First-principles data

Calculations on a (010) slab of In2WO4 (indium tungsten oxide) in P2_12_12_1 with r2SCAN+rVV10 (remark: perhaps lowered by a distortion) yield a surface energy of 0.38 J/m^2. With DFT (r2SCAN), we obtain for Rb2Cu2HfTe4 (rubidium copper hafnium telluride) in P4_2/mcm a high-frequency dielectric constant ε∞ (r2SCAN) of 5.85.